Computed values

clean ZrN(100) surface, ordered monolayer of the phosphonic acid C8H19O3P (R-PO(OH)2 → RPO3H* + ½ H2, R = octyl), 4.77 molecules per nm², 1 per cell; rev-vdW-DF2 (remark: this kind of calculation missed its lab check; such changes were mostly too negative); change in work function on coating 0.19 eV
coherent Si$_{0.75}$Ge$_{0.25}$/Si(001) heterostructure with Si$_{0.75}$Ge$_{0.25}$ strained to the substrate, Si atom (bonded to 1 H at 1.68 Å, 3 Si at 2.33 to 2.34 Å and 1 Ge at 2.57 Å; bonded to the added H; 7.8 Å into the Si0.75Ge0.25 from the other interface) at interstitial H (charge -1; 7.8 Å into the Si0.75Ge0.25 from the interface) in a stack; PBEsol ΔSCF on HSE06 geometries (remark: atoms' shifts narrowly missed their lab check; one small model of the interface; the frozen core made Si's shifts 12% too large in test molecules); core-level Si 2p binding-energy shift (relative to the same atom without the defect) -0.38 eV; initial-state part of the Si 2p shift (relative to the same atom without the defect) -0.41 eV; final-state (screening) part of the Si 2p shift (relative to the same atom without the defect) 0.03 eV
corundum (Al$_2$O$_3$), La$_{\mathrm{Al}}$–C$_{\mathrm{Al}}$ center, charge +2, C1 symmetry, local vibrational mode: the 2nd highest of 3; RPBE at r²SCAN's lattice (remark: its lab check passed, but had no case like this); harmonic wavenumber 1379 cm-1
N on O's site with added H near the interface of amorphous SiO2 on amorphous InGaZnO4, 1.1 Å into the amorphous InGaZnO4 from interface 2; HSE (remark: one site in one model; includes a wider rearrangement of the stack; not checked against measurements); binding energy (positive if bound) relative to a free H atom (charge +1 before and after) 3.92 eV
alpha-quartz SiO$_2$ in P3$_2$21, trigonal, Zr$_{\mathrm{Si}}$–F$_{\mathrm{O}}$ center, charge 0, spin 1/2, about C1 symmetry, nucleus: Si with 3 O at 1.61 to 1.62 Å and 1 F at 1.69 Å, 3.01 Å from the atom with the most spin; PBEsol on HSE06 geometries (remark: this charge is never the stable one); net spin on the atom (in its Voronoi cell) 0.171 electrons
pristine (110) facet of rutile-type SnO$_2$, N atom (in C2H6N; bonded to 2 C, and to Sn of the surface) of reacted HfCp(NMe2)3 (split into C9H17HfN2 (on O) and C2H6N (on Sn)), coverage 0.78 per nm²; r²SCAN ΔSCF on r²SCAN+rVV10 geometries (remark: its lab check passed, but had no case like this; other products may be lower); core-level N 1s binding energy (from the vacuum level of the adsorbate-free surface, calibrated to one measured line) 403.60 eV
gas-phase proton-transfer reaction MoF$_6$ + CH$_3$CH$_2$OH → Mo(CH$_3$CH$_2$O)F$_5$ + HF; ωB97M-V//ωB97X-D3(BJ); Eckart tunneling factor at the highest transition state (100 °C) 1.1; Eckart tunneling factor at the highest transition state (200 °C) 1.1; Eckart tunneling factor at the highest transition state (300 °C) 1.1; Eckart tunneling factor at the highest transition state (400 °C) 1
bixbyite In$_2$O$_3$ in Ia-3, cubic, point defect Ir$_{\mathrm{In}}$, on the In site with 6 O neighbours at a mean 2.18 Å, net spin 3 μB at charge +3 and 2 μB at charge +2; DD-r²SCAN (remark: the host also self-traps holes; such barriers missed their lab check, and real ones can be far lower); classical capture barrier from the configuration-coordinate curves (hole capture at charge +2) 0.00 eV; Marcus capture barrier (hole capture at charge +2) 0.00 eV
transition state of the gas-phase protolysis Hf(N(CH3)2)3Cp + CH3OH → Hf(N(CH3)2)2(CH3O)Cp + HN(CH3)2, singlet path; ωB97X-D3(BJ); H-N distance (forming bond) 1.50 Å; H-N Mayer bond order (forming bond) 0.23
gas-phase formation of SiH$_4$ and BH$_2$I from SiH$_3$I and BH$_3$ via ligand exchange; ωB97M-V//ωB97X-D3(BJ) (remark: not checked against measurements); reaction enthalpy at 298 K 3.0 kJ/mol; Gibbs energy of reaction at 100 °C and 1 bar 3.1 kJ/mol; Gibbs energy of reaction at 200 °C and 1 bar 3.3 kJ/mol; Gibbs energy of reaction at 300 °C and 1 bar 3.5 kJ/mol; Gibbs energy of reaction at 400 °C and 1 bar 3.6 kJ/mol
gas-phase oxidative addition TaHCp2 + HF → TaH2Cp2F; r²SCAN-D4//ωB97X-D3(BJ) (remark: the same calculation in ωB97M-V missed its lab check on activation energies; strong spin-orbit coupling is left out); activation enthalpy at 298 K (from separated reactants, singlet path) -34.9 kJ/mol
decomposition of surface-bound RuF5 to surface-bound RuF4 and F on Al-terminated RuAl(100) bearing an F precoverage of 11.2 per nm², 1.07 nm² surface supercell; harmonic transition-state theory on optB88-vdW//rev-vdW-DF2 (remark: the same calculation in rev-vdW-DF2 missed its lab check on clean surfaces' barriers; the surface itself rearranges; the layer rearranges into a higher form than its reference, and a lower one may exist); log10 of the forward rate constant in s⁻¹ (200 °C) 6.2; log10 of the forward rate constant in s⁻¹ (300 °C) 7.4; log10 of the forward rate constant in s⁻¹ (400 °C) 8.2; log10 of the backward rate constant in s⁻¹ (300 °C, per site at unit coverages) -4.5